Calculated properties

* amorphous InGaZnO₄ with a low mass density of 5.53 g cm⁻³, O atom (bonded to 1 In, 1 Ga and 1 Zn; 2.77 Å from the defect) at interstitial H (charge -1; as a hydroxyl; nearest metals Ga at 2.4 Å, In at 2.6 Å, In at 2.7 Å, Ga at 2.7 Å and Ga at 2.9 Å): r2SCAN (remark: such values missed their lab check; a learned potential made the glass; metals trap two of the electrons, and in HSE06 such forms are almost never as stable as charge +1) quadrupole coupling C_Q of ¹⁷O 3.63 MHz, field-gradient asymmetry η 0.63